Computed values

When Cl-doped Σ5 (210)[001] symmetric tilt grain boundary of bcc W (one solute atom per 0.90 nm²) is calculated with RPBE (remark: the same calculation in r2SCAN missed its lab check), the segregation energy at the most stable site, relative to a substitutional site in bulk W (negative = favorable segregation) is -2.92 eV.